{"formula": "SrPdZnGe2", "sg": "I-4m2", "case": "neutral Zn-on-Pd antisite, 25-atom cell", "xc": "r²SCAN", "mean outward shift of the defect site's first shell of neighbours [Å]": 0.025, "largest shift of a host atom [Å]": 0.040}
{"formula": "Sc3Zr3MnAs2", "sg": "P31m", "case": "neutral antisite Mn on the As sublattice, calculated in a cell of 27 atoms", "xc": "GGA-PBEsol", "mean outward shift of the defect site's first shell of neighbours [Å]": -0.007, "largest shift of a host atom [Å]": 0.085}
{"formula": "ordered Cs1.5Rb0.5CuP", "sg": "Pm", "case": "neutral Rb vacancy defect, calculated in a cell of 32 atoms", "xc": "r²SCAN", "mean outward shift of the defect site's first shell of neighbours [Å]": -0.092, "largest shift of a host atom [Å]": 0.834}
{"formula": "HfAlC2", "sg": "P4/mmm", "case": "neutral antisite Al on the Hf sublattice, calculated in a cell of 32 atoms", "xc": "r²SCAN", "mean outward shift of the defect site's first shell of neighbours [Å]": -0.020, "largest shift of a host atom [Å]": 0.065}
{"formula": "Rb2AgCoCl6", "sg": "Fm-3m", "case": "neutral Ag-on-Rb antisite, 40-atom cell", "xc": "r²SCAN", "mean outward shift of the defect site's first shell of neighbours [Å]": -0.037, "largest shift of a host atom [Å]": 0.664}
{"formula": "RaSr2S3", "sg": "P-3m1", "case": "neutral Ra vacancy, 24-atom cell", "xc": "r²SCAN", "mean outward shift of the defect site's first shell of neighbours [Å]": 0.131, "largest shift of a host atom [Å]": 0.131}
{"formula": "Cu6InSi", "sg": "Pmm2", "case": "neutral antisite Cu on the Si sublattice, calculated in a cell of 32 atoms", "xc": "r²SCAN", "mean outward shift of the defect site's first shell of neighbours [Å]": 0.015, "largest shift of a host atom [Å]": 0.046}
{"formula": "ErFe2Si2", "sg": "I4/mmm", "case": "neutral Er vacancy defect, calculated in a cell of 25 atoms", "xc": "GGA-PBEsol", "mean outward shift of the defect site's first shell of neighbours [Å]": -0.007, "largest shift of a host atom [Å]": 0.025}
{"formula": "Y4PtAl3", "sg": "Pmm2", "case": "neutral Y vacancy defect (next to 6 Al and 1 Pt), calculated in a cell of 32 atoms", "xc": "r²SCAN", "mean outward shift of the defect site's first shell of neighbours [Å]": -0.119, "largest shift of a host atom [Å]": 0.353}
{"formula": "Pt2Ni3Sn4", "sg": "P3m1", "case": "neutral antisite Sn on the Pt sublattice (8-fold site), calculated in a cell of 36 atoms", "xc": "r²SCAN", "mean outward shift of the defect site's first shell of neighbours [Å]": 0.131, "largest shift of a host atom [Å]": 0.213}
{"formula": "Sc4AgZn2Al", "sg": "R-3m", "case": "neutral Al vacancy defect, calculated in a cell of 32 atoms", "xc": "r²SCAN", "mean outward shift of the defect site's first shell of neighbours [Å]": -0.107, "largest shift of a host atom [Å]": 0.111}
{"formula": "Au14CuGe", "sg": "Amm2", "case": "neutral Au vacancy defect (site 3 of 7), calculated in a cell of 32 atoms", "xc": "r²SCAN", "mean outward shift of the defect site's first shell of neighbours [Å]": 0.004, "largest shift of a host atom [Å]": 1.076}
{"formula": "MgTiPd", "sg": "P4/nmm", "case": "neutral Mg vacancy defect, calculated in a cell of 54 atoms", "xc": "r²SCAN", "mean outward shift of the defect site's first shell of neighbours [Å]": 0.015, "largest shift of a host atom [Å]": 0.074}
{"formula": "MgMnBi2S4Br2", "sg": "C2/m", "case": "neutral Br-on-S antisite (3-fold site), 30-atom cell", "xc": "r²SCAN", "remark": "not the ground state", "mean outward shift of the defect site's first shell of neighbours [Å]": 0.187, "largest shift of a host atom [Å]": 0.236}
{"formula": "ordered MoS0.25Se1.25Te0.5", "sg": "P1", "case": "neutral Se vacancy defect (site 5 of 5), calculated in a cell of 24 atoms", "xc": "r2SCAN+rVV10", "mean outward shift of the defect site's first shell of neighbours [Å]": -0.046, "largest shift of a host atom [Å]": 0.055}
{"formula": "CsPbI3", "sg": "Cmcm", "case": "neutral Pb vacancy defect, calculated in a cell of 30 atoms", "xc": "r²SCAN", "mean outward shift of the defect site's first shell of neighbours [Å]": 0.065, "largest shift of a host atom [Å]": 0.304}
{"formula": "GaAlNAs", "sg": "P222_1", "case": "neutral Ga vacancy defect, calculated in a cell of 32 atoms", "xc": "r²SCAN", "remark": "doubtful: the result may have an error that comes from the set-up or the analysis", "mean outward shift of the defect site's first shell of neighbours [Å]": 0.363}
{"formula": "Cd5HgSeTe5", "sg": "P3m1", "case": "neutral Cd vacancy defect (site 4 of 5), calculated in a cell of 36 atoms", "xc": "r²SCAN", "mean outward shift of the defect site's first shell of neighbours [Å]": -0.246, "largest shift of a host atom [Å]": 0.279}
{"formula": "ZrPd4Zn5", "sg": "P4/mmm", "case": "neutral Pd vacancy (next to 5 Pd, 8 Zn and 1 Zr), 40-atom cell", "xc": "r²SCAN", "mean outward shift of the defect site's first shell of neighbours [Å]": -0.058, "largest shift of a host atom [Å]": 0.188}
{"formula": "W2TiSi2C5", "sg": "R3m", "case": "neutral Si vacancy defect (site 2 of 2), calculated in a cell of 40 atoms", "xc": "r²SCAN", "mean outward shift of the defect site's first shell of neighbours [Å]": 0.232, "largest shift of a host atom [Å]": 0.275}
{"formula": "La3Ga3Al", "sg": "P-1", "case": "neutral La vacancy defect (next to 2 Al, 6 Ga and 4 La), calculated in a cell of 28 atoms", "xc": "r²SCAN", "mean outward shift of the defect site's first shell of neighbours [Å]": 0.015, "largest shift of a host atom [Å]": 0.266}
{"formula": "WPt6In", "sg": "P4/mmm", "case": "neutral antisite In on the Pt sublattice (next to 4 In and 8 Pt), calculated in a cell of 32 atoms", "xc": "r²SCAN", "mean outward shift of the defect site's first shell of neighbours [Å]": 0.023, "largest shift of a host atom [Å]": 0.118}
{"formula": "Zr4C2SbAs", "sg": "P-6m2", "case": "neutral antisite Zr on the As sublattice, calculated in a cell of 32 atoms", "xc": "r²SCAN", "mean outward shift of the defect site's first shell of neighbours [Å]": 0.134, "largest shift of a host atom [Å]": 0.237}
{"formula": "HfPd5Cu2", "sg": "C2/m", "case": "neutral Hf vacancy defect, calculated in a cell of 32 atoms", "xc": "r²SCAN", "mean outward shift of the defect site's first shell of neighbours [Å]": -0.011, "largest shift of a host atom [Å]": 0.053}